transition-state theory on rev-vdW-DF2//r2SCAN+rVV10 (no better than guessing on published processes) gives the initial uptake of MoCl5 after the inhibitor butylphosphonic acid (100 Pa; a full layer wherever it stays) on bare molybdenum(110) versus amorphous HfO₂, OH coverage 6.7 nm⁻² (precursor at 10 Pa) (remark: this method missed its lab check on sticking probabilities; first steps on ideal surfaces, not a film's selectivity; one patch of a glass that a learned potential made; this approach missed its lab check on selectivity; uptake on HfO2 may be too high) a log10 of the uptake rate ratio of Mo(110) to HfO₂ at 250 °C of -33.5.